NaGaO2 (Pnma), Na vacancy by r2SCAN+rVV10, against HSE06's band edges -> acceptor ionization energy ΔE_A from the valence band edge 1.63 eV, deepest defect level measured from the nearest band edge 1.63 eV
orthorhombic HgBe₂Te₃ (mercury beryllium telluride) (Pmn2₁, No. 31), (100) slab by r2SCAN+rVV10 -> surface energy γ 0.3 J m-2
monoclinic Li₃Ag₂AuGa₆O₁₂ (C2/m, No. 12) by r2SCAN meta-GGA -> G-modulus 62 GPa, modulus of elasticity in tension 163 GPa
trigonal Hf₄Zr₂Sn₃N₄ (hafnium zirconium tin nitride) (P3m1, No. 156) by r2SCAN meta-GGA -> computed band gap 0.0 eV
orthorhombic tantalum diselenide (TaSe₂) (Ama2, No. 40) by r2SCAN+rVV10 -> formation enthalpy -0.9 eV/atom
orthorhombic MnClF (Pmmn, No. 59) by HSE06 hybrid DFT -> computed smallest direct band-gap energy E_g,dir 5.06 eV
orthorhombic B₂CS (Pmc2₁, No. 26) by r2SCAN meta-GGA -> formation enthalpy -0.2 eV/atom
hexagonal Na-Mg-Zr compound NaMg₂Zr₃ (P6̄m2, No. 187) by r2SCAN+rVV10 -> formation enthalpy 0.1 eV/atom
UScC2 (R-3m) by r2SCAN meta-GGA -> total magnetic moment per atom 0.0 μ_B/atom
tetragonal Sc₂FeCo₅B₂ (scandium iron cobalt boride) (P4/mbm, No. 127) by r2SCAN meta-GGA -> G-modulus 125 GPa, modulus of elasticity in tension 307 GPa
monoclinic PdAlF₅ (palladium aluminum fluoride) (C2/c, No. 15), (001) slab by r2SCAN meta-GGA -> surface energy γ 0.7 J m-2
orthorhombic Ta₃GaN (tantalum gallium nitride) (Cmcm, No. 63) by r2SCAN meta-GGA -> atomic volume 14 A^3/atom
monoclinic ordered Ge₀.₀₅Si₀.₉₅C (Pm, No. 6) by HSE06 hybrid DFT -> computed band gap 3.1 eV
rhombohedral sodium yttrium sulfide (NaYS₂) (R3̄m, No. 166) by r2SCAN+rVV10 -> bulk modulus B_0 51 GPa
BaScHf3Ta2Sb3S18 (P321) by r2SCAN meta-GGA -> formation enthalpy -1.3 eV/atom
trigonal MgBe₄N₃ (magnesium beryllium nitride) (P3̄1m, No. 162) by r2SCAN meta-GGA -> mass density 2.78 g/cm³, cohesive energy of the solid 4.82 eV/atom